Within harmonic transition-state theory on RPBE//rev-vdW-DF2, the reaction Ru(C2H5)Cp(CO)2* → Ru(cyclo[CCHCHCHCH])(C2H5)(CO)2* + H* on Ru(0001) precovered with 10.1 H per nm² (1.59 nm² of surface per periodic cell) (remark: the search may have missed a lower arrangement of the layer; may be too fast, as any rise to the separated fragments isn't counted) is found to have a log10 of the forward rate constant in s⁻¹ (200 °C) of 5.5, a log10 of the forward rate constant in s⁻¹ (300 °C) of 6.7, a log10 of the forward rate constant in s⁻¹ (400 °C) of 7.6 and a log10 of the reaction probability per collision from the gas (300 °C, if the layer doesn't block it) of -12.7.